Simulation summary

At the r²SCAN level, CuLa2PtSn4 in Amm2, #38 shows a reflectance (450 nm) of 51 %, a reflectance (550 nm) of 51 %, a reflectance (633 nm) of 55 % and a reflectance (650 nm) of 56 %.
According to r2SCAN + SOC, MnFe2PtN in P4/mmm has a magnetic anisotropy constant of -7.73 MJ/m³, a magnetic anisotropy energy of -0.95 meV per magnetic atom and a spin magnetisation of 1.91 T.
At the r²SCAN level, GaPt4Sr2Zn3 in P-4m2, #115 shows a colour CIELAB (L*) of 83, a colour CIELAB (a*) of -2, a colour CIELAB (b*) of 9 and a colour CIELAB (C*) of 9.
At the r²SCAN level, Cr3O12Tl2 in Pbcn, #60 shows a distance to the next valence band of 0.00 eV.
According to HSE, Ge2Ir2TaV in Pm, #6 has a theoretical least direct gap of 1.46 eV, a theoretical band gap with spin-orbit coupling of 1.20 eV and a theoretical least direct gap with spin-orbit coupling of 1.44 eV.
According to r²SCAN, Ce3Ni2B2N3 in I4/mmm has an absorption of a small sphere in water (400 to 700 nm) of 19 μm²/μm³ and an absorption of a small sphere in water (700 to 1350 nm) of 8.7 μm²/μm³.
According to r²SCAN, PuPd in Pnma has a colour CIELAB (L*) of 78, a colour CIELAB (a*) of -1, a colour CIELAB (b*) of 5 and a colour CIELAB (C*) of 6.
At the r²SCAN level, the 193Ir Mössbauer spectrum of Cr5IrRh6 in Immm, #71 shows an isomer shift against Ir metal (Ir) of 1.14 mm/s.